Computed values

Calculations on a surface Hf atom (bonded to 5 O, and to S of the adsorbate; 1.6 Å below the adsorbate-free surface's top heavy atom) beside adsorbed atomic S on hydroxylated monoclinic HfO2(-111), with 2.3 terminal OH and 2.3 bridging OH per nm² (coverage 0.76 per nm²) with r²SCAN on r²SCAN+rVV10 geometries (remark: a bond of the surface opens) yield a ground-state Bader charge of Hf of 2.60 e and a Hf Bader charge (core-hole state, incl. hole charge) of 2.71 e.
Calculations on a free-standing 0.87 nm diameter [100] nanowire of Ru2Si (space group No. 62) (wire stoichiometry Ru16Si8, 24 atoms in the 1D unit cell) with r2SCAN meta-GGA (remark: partly reconstructed from the ideal cut) yield an average relaxation-induced bond strain with respect to the ideal as-cut geometry of -1.0 % and a maximum internuclear distance across the wire of 7.0 Å.
Calculations on an O atom (bonded to 3 In and 1 Ga; to 2 In and 1 Ga without the defect; 2.97 Å from the defect) at an O vacancy holding two H (charge 0; as two H on metals; the missing O was bonded to 3 In and 1 Ga; nearest metals In at 1.9 Å, In at 2.1 Å, Ga at 2.4 Å, In at 2.5 Å and In at 3.9 Å) in amorphous In-Ga-O with In:Ga = 1:1 with LAK on r²SCAN geometries (remark: such values missed their lab check; a learned potential made the glass) yield a C_Q (e²qQ/h) of ¹⁷O of -2.73 MHz.
Calculations on the band of the antisymmetric C-H stretch of CH3 bonded to Si (6 modes per cell) at the reacting site before the step Cl* + SiMe3* → SiMe3Cl (earlier: SiMe3Cl dissociates at its bond to Cl) on adsorbate-free Ir(111) (1.0 nm² supercell) with rev-vdW-DF2 (remark: such values missed their lab check in r2SCAN+rVV10) yield an intensity-weighted band center in the harmonic approximation of 2980 cm^-1.
Calculations on Ge_{Mg} in MgO (magnesium oxide) (μ_tot(q = +2) = 0 μB, μ_tot(q = +1) = 1 μB) with DD-r²SCAN (remark: one charge is never the lowest (negative U)) yield a (+1/+2) level relative to the valence band maximum of 5.87 eV and a (+1/+2) level's depth below the conduction band minimum of 2.75 eV.
With HSE06 hybrid DFT, we obtain for Ca_{Sn} in rutile tin dioxide (charge -1, spin 1/2, about Cs symmetry, nucleus: Sn with 6 O at 1.99 to 2.08 Å, 4.77 Å from the atom with the most spin) (remark: the isotropic part lacks core polarization) a smallest-magnitude ¹¹⁹Sn A-tensor principal component of 12.4 MHz, an intermediate-magnitude principal value of the ¹¹⁹Sn hyperfine tensor of 12.5 MHz and a principal ¹¹⁹Sn hyperfine coupling constant of largest magnitude of 13.2 MHz.
Calculations on H2PO4⁻-mediated Si–O bond scission in the SiO2 model cluster Si(OSiH3)3-OSiH3 in water (3 additional explicit H₂O, etchant at 1 mol L⁻¹, associative reaction path) with LC-ωPBE-D3(BJ)/SMD//B3LYP-D4 (remark: this method missed its lab check; the change with temperature is unreliable) yield a lg(k/s⁻¹) per bond from Eyring theory at 80 °C and c(etchant) = 1 mol/L of 3.3 and a lg(k/s⁻¹) per bond from Eyring theory at 160 °C and c(etchant) = 1 mol/L of 3.0.
Calculations on gaseous ZnEt(NEt2) (name: (diethylamido)(ethyl)zinc) with G0W0@ωB97X-D3(BJ)//ωB97X-D3(BJ) (remark: not checked against measurements) yield an IE of occupied level 14, numbered from the top with degenerate levels merged of 15.8 eV, an IE of occupied level 15, numbered from the top with degenerate levels merged of 16.4 eV, an IE of occupied level 16, numbered from the top with degenerate levels merged of 16.4 eV, an IE of occupied level 17, numbered from the top with degenerate levels merged of 19.2 eV, an IE of occupied level 18, numbered from the top with degenerate levels merged of 19.9 eV and an IE of occupied level 19, numbered from the top with degenerate levels merged of 20.1 eV.